First-principles data

[transition-state theory on ωB97M-V//r2SCAN+rVV10] non-crystalline SiO₂ with 4.1 surface OH groups per square nanometer, reaction Ru(tmm)(CO)3 → Ru(tmm)(CO)2* + CO (Ru(tmm)(CO)3 = tricarbonyl(trimethylenemethane)ruthenium) at a full inhibitor layer of methanesulfonic acid (bound by MeSO3H + OH* → CH3SO3* + H2O; 3.4 per nm²), 1.45 nm² supercell, gas pressure 10 Pa (remark: not checked against measurements; from a constrained structure, not a true saddle; one patch of a glass that a learned potential made; the constraint may raise the top; the slab has a lower form; with estimated vibrations): log10(k/s⁻¹) from the adsorbed state at 250 °C = -17.5
[transition-state theory on optB88-vdW//r2SCAN+rVV10] amorphous Ta2O5 with 4.7 OH per nm², reaction [C2H5O]* + Ru(tmm)(CO)3 → [C2H5O]Ru(tmm)(CO)2* + CO (Ru(tmm)(CO)3 = tricarbonyl(trimethylenemethane)ruthenium) at a full inhibitor layer of ethanol (bound by EtOH + OH* → C2H5O* + H2O; 4.7 per nm²), less one molecule per cell,, 1.27 nm² cell, gas at 10 Pa (remark: not checked against measurements; an unconfirmed saddle; one patch of a glass that a learned potential made; the slab has a lower form; with estimated vibrations): log10(k/s⁻¹) from the adsorbed state at 250 °C = -4.4
[transition-state theory on optB88-vdW//r2SCAN+rVV10] clean molybdenum (110) surface, reaction Ru(tmm)(CO)3 → C7H5O3Ru* + H* (by C-H scission; Ru(tmm)(CO)3 = tricarbonyl(trimethylenemethane)ruthenium) at a full inhibitor layer of aniline (bound by aniline → C6H6N* + ½ H2; 2.6 per nm²), 1.54 nm² supercell, gas pressure 10 Pa (remark: not checked against measurements; the inhibitors move aside, over an unknown barrier; with estimated vibrations): log10(k/s⁻¹) from the adsorbed state at 250 °C = -12.7
[transition-state theory on optB88-vdW//r2SCAN+rVV10] bare Ru(0001), reaction CoCp(CO)2 → CoCp(CO)2* (between the inhibitors; CoCp(CO)2 = dicarbonyl(cyclopentadienyl)cobalt) at a full inhibitor layer of bis(dimethylamino)dimethylsilane (bound by SiMe2(NMe2)2 → SiC6H17N2* + ½ H2; 1.9 per nm²), 1.57 nm² cell, gas at 10 Pa (remark: not checked against measurements; from a constrained structure, not a true saddle; the inhibitors move aside, over an unknown barrier; the top may be a constrained point on the way into the layer; with estimated vibrations): log10(k/s⁻¹) from the adsorbed state at 250 °C = 8.6
[transition-state theory on ωB97M-V//r2SCAN+rVV10] amorphous Si₃N₄, surface groups: 4.3 NH₂/nm² + 4.3 NH/nm², reaction Ru(chd)(CO)3 → RuC9H8O3(NH2)* (in which the surface's Si-N bond parts, with what it took from the surface in brackets; Ru(chd)(CO)3 = tricarbonyl(1,3-cyclohexadiene)ruthenium) at a full inhibitor layer of butanal (bound by butanal → C4H8O*; 0.9 per nm²), 1.16 nm² supercell, gas pressure 10 Pa (remark: not checked against measurements; its edge-sharing tetrahedra may be unusually reactive; one patch of a glass that a learned potential made; the slab has a lower form; with estimated vibrations): log10(k/s⁻¹) from the adsorbed state at 250 °C = -4.1
[transition-state theory on optB88-vdW//r2SCAN+rVV10] clean copper (111) surface, reaction Hf(NMe2)4 → Hf(NMe2)3* + NMe2* (Hf(NMe2)4 = tetrakis(dimethylamido)hafnium) at a full inhibitor layer of hexanethiol (bound by HexSH → C6H13S* + ½ H2; 6.1 per nm²), less one molecule per cell,, 1.48 nm² supercell, gas pressure 10 Pa (remark: not checked against measurements; a surface atom is drawn up, over an unknown barrier; from a constrained structure, not a true saddle; its electronic state is in doubt; with estimated vibrations): log10(k/s⁻¹) from the adsorbed state at 250 °C = -29.4
[transition-state theory on HSE06-D3(BJ)//r2SCAN+rVV10] non-crystalline Al₂O₃ with 7.2 surface OH groups per square nanometer, reaction O-H* + MoOCl4 → O-MoOCl3* + HCl at a full inhibitor layer of ethanol (bound by EtOH + OH* → C2H5O* + H2O; 5.4 per nm²), 1.11 nm² supercell, gas pressure 10 Pa (remark: not checked against measurements; an unconfirmed saddle; one patch of a glass that a learned potential made; the slab has a lower form; with estimated vibrations): log10(k/s⁻¹) from the adsorbed state at 400 °C = 10.1
[transition-state theory on optB88-vdW//r2SCAN+rVV10] amorphous HfO2 with 6.7 OH per nm², reaction PH2(tBu) → PH(tBu)* + H* (PH2(tBu) = (tert-butyl)phosphine), 1.19 nm² cell, gas at 10 Pa (remark: r2SCAN+rVV10 missed its lab check on sticking probabilities; from a constrained structure, not a true saddle; one patch of a glass that a learned potential made; with estimated vibrations): log10(k/s⁻¹) from the adsorbed state at 250 °C = -6.8